When I replacing Te (I(Te)) (site 3 of 7) in Mo₄SeTe₇ in P3m1 (1 in 21) is calculated with r²SCAN+rVV10, the substitutional energy is 0.83 eV.